tetragonal Pt5Co2Sn [No. 139] was studied in GGA-PBEsol, where its elastic constant C13 equals 192.1 GPa, its elastic constant C33 equals 288.7 GPa, its elastic constant C44 equals 71.88 GPa, its highest spin moment of any atom equals 1.878 Bohr magnetons, its Poisson's ratio (Voigt–Reuss–Hill average) equals 0.356 and its polycrystalline longitudinal elastic wave velocity v_l equals 4.402 km/s. Li2TlAsI6 [R-3] was studied in GGA-PBEsol, where its elastic constant C13 equals 7.28 GPa, its elastic constant C33 equals 15.61 GPa, its elastic constant C44 equals 7.40 GPa, its Poisson's ratio (Voigt–Reuss–Hill average) equals 0.245, its polycrystalline longitudinal elastic wave velocity v_l equals 2.211 km/s and its shear sound speed (polycrystalline) equals 1.284 km/s. rocksaline MgWN2 was studied in r²SCAN, where its elastic constant C13 equals 90.63 GPa, its elastic constant C33 equals 566.4 GPa, its elastic constant C44 equals 184.6 GPa, its Poisson's ratio (Voigt–Reuss–Hill average) equals 0.194, its polycrystalline longitudinal elastic wave velocity v_l equals 7.465 km/s and its shear sound speed (polycrystalline) equals 4.599 km/s. Within r²SCAN, tetragonal CoPtCu3Al3 [No. 99] is found to have an elastic constant C13 of 149.8 GPa, an elastic constant C33 of 204.0 GPa, an elastic constant C44 of 122.7 GPa, a highest spin moment of any atom of 0.864 Bohr magnetons and a Poisson's ratio (Voigt–Reuss–Hill average) of 0.327. Within r²SCAN, tetragonal K2CuAuC4 [No. 123] is found to have an elastic constant C13 of 1.32 GPa, an elastic constant C33 of 386.6 GPa, an elastic constant C44 of 1.73 GPa and a Poisson's ratio (Voigt–Reuss–Hill average) of 0.292. Within r²SCAN, tetragonal Ag2CuAl [No. 123] (in the unit cell of Ni2CuAl) is found to have an elastic constant C13 of 444.4 GPa, an elastic constant C33 of 462.2 GPa, an elastic constant C44 of 217.8 GPa, a Poisson's ratio (Voigt–Reuss–Hill average) of 0.400, a polycrystalline longitudinal elastic wave velocity v_l of 7.188 km/s and a shear sound speed (polycrystalline) of 2.932 km/s. tetragonal Sr2Ag2MgO2Se2 [No. 139] was studied in r²SCAN, where its elastic constant C13 equals 41.50 GPa, its elastic constant C33 equals 93.88 GPa, its elastic constant C44 equals 37.92 GPa, its Poisson's ratio (Voigt–Reuss–Hill average) equals 0.254, its polycrystalline longitudinal elastic wave velocity v_l equals 4.630 km/s and its shear sound speed (polycrystalline) equals 2.660 km/s. TaS2 [R3m] (at 6 GPa) was studied in rVV10, where its elastic constant C13 equals 35.28 GPa, its elastic constant C33 equals 129.5 GPa, its elastic constant C44 equals 25.27 GPa and its Poisson's ratio (Voigt–Reuss–Hill average) equals 0.286.